First-principles data

Task: estimate the LAK on r2SCAN geometries result for a Zn atom (bonded to 3 O at 1.86 to 2.02 Å) in a-GaZnO (Ga:Zn = 1:5) (quenched sample no. 4, free of defects) (remark: such values missed their lab check; a learned potential made the glass; the sign means little, as η is near 1).
Answer: C_Q(⁶⁷Zn) 40.8 MHz

Q: What does r2SCAN with semicore states give for a Zn atom (bonded to 4 O at 1.87 to 2.06 Å) in a-GaZnO (Ga:Zn = 1:2) (quenched sample no. 4, free of defects) (remark: such values missed their lab check; a learned potential made the glass)?
A: The C_Q(⁶⁷Zn) is -24.1 MHz.

Q: What does LAK on r2SCAN geometries give for a Zn atom (neighbours O at 1.86, 1.92, 2.05 and 2.28 Å; nearest metal Ga at 2.73 Å; 1.53 Å from the defect) at an O vacancy (charge +2; the missing O was bonded to 2 Ga and 1 Zn; nearest metals Zn at 1.5 Å, Ga at 2.1 Å, Ga at 2.9 Å, Zn at 3.1 Å and Ga at 3.3 Å) in a-GaZnO (Ga:Zn = 1:1) (remark: such values missed their lab check; a learned potential made the glass; includes a lasting rearrangement of the glass; the sign means little, as η is near 1)?
A: The C_Q(⁶⁷Zn) is 35.1 MHz and the asymmetry parameter of the nuclear quadrupole interaction is 0.88.

Task: estimate the r2SCAN with semicore states result for a Zn atom (bonded to 4 O at 1.90 to 2.03 Å) (the 3rd highest in coupling of 4 such) in a-InZnO (In:Zn = 1:3) (quenched sample no. 5, free of defects) (remark: such values missed their lab check; a learned potential made the glass; the sign means little, as η is near 1).
Answer: C_Q(⁶⁷Zn) 22.9 MHz

Q: What does HSE06 on r2SCAN geometries give for a Zn atom (bonded to 4 O; 3.32 Å from the defect) at interstitial H (charge -1; as H on metal; nearest metals Zn at 1.6 Å, Zn at 1.7 Å, Zn at 2.4 Å, Zn at 2.5 Å and In at 3.1 Å) in a-InZnO (In:Zn = 1:5) (remark: such values missed their lab check; a learned potential made the glass; usually not the lowest form at this charge; the sign means little, as η is near 1)?
A: The C_Q(⁶⁷Zn) is 26.0 MHz.